DFT results

| Compound | Space group | Case | Functional | Remark | Result |
|---|---|---|---|---|---|
| HfZrO4 | Pmmn | - | r2SCAN meta-GGA | - | conduction-band effective mass 1.00 m₀ |
| monoclinic Cs4CdZnGe2 | C2/m, no. 12 | (001) in-plane biaxial strain of +3% | r2SCAN meta-GGA | - | theoretical minimum vertical band gap 0.530 eV |
| rhombohedral Ti2Co3Al2 | R3m, no. 160 | - | EAM (force field) | doubtful: it relaxed to a cell whose proportions differ from the given one's by over 8% | G_Hill 46.05 GPa; VRH Young's modulus 121.8 GPa; C11 193.4 GPa; C12 85.28 GPa; C13 68.28 GPa; C33 195.9 GPa |
| rhombohedral GeI3 | R-3, no. 148 | - | r2SCAN+D3(BJ) | - | volume 42.8 A^3/atom |
| MnPd2Ag | P4/mmm | at 16 GPa | PBEsol+SOC | - | theoretical bandgap 0.00 eV |
| tetragonal CaCoNiGe2 | I-4m2, no. 119 | - | HSE06 hybrid DFT | - | average DOS within approximately ±0.2 eV of the Fermi level 0.381 states/eV per atom; spin polarisation near the Fermi level 1.81 %; largest local magnetic moment (spin contribution) 1.655 μB |
| tetragonal Ag2CuAlSe4 | I-4, no. 82 | - | HSE06 hybrid DFT | doubtful: it includes the strain energy of another functional's geometry | ΔH_f -0.34 eV/atom |
| Sc2InGaO6 | R3 | +0.75% uniaxial strain along [11-20] | DFT (PBEsol) | - | volume 11.5 A^3/atom |
| trigonal TaWS2Te2 | P3m1, no. 156 | - | rev-vdW-DF2 | doubtful: the average over energy may be far from the value at the Fermi level itself, and can even change the other way | average DOS within approximately ±0.4 eV of the Fermi level 0.512 states/eV per atom |
| trigonal Lu3C2 | P-3m1, no. 164 | - | r2SCAN meta-GGA | - | average DOS within approximately ±0.2 eV of the Fermi level 0.389 states/eV per atom; G_Hill 35.53 GPa; VRH Young's modulus 89.49 GPa; C11 194.4 GPa; C12 46.44 GPa; C13 13.31 GPa |
| monoclinic Be2Ge2PSbAs2 | Pm, no. 6 | P1-type order, 50% pairs of dissimilar atoms | MACE-MPA-0 (machine-learned potential) | - | G_Hill 35.83 GPa; VRH Young's modulus 92.19 GPa; Γ-point frequency of the computational cell's topmost phonon branch 518.9 cm^-1; ν (Hill average) 0.287; longitudinal wave velocity of the polycrystalline aggregate 5.074 km s⁻¹; transverse wave speed c_T in a polycrystalline solid 2.775 km s⁻¹ |
| rhombohedral PdCu2Cd2 | R-3m, no. 166 | - | DFT-LDA | - | average DOS within approximately ±0.2 eV of the Fermi level 0.296 states/eV per atom |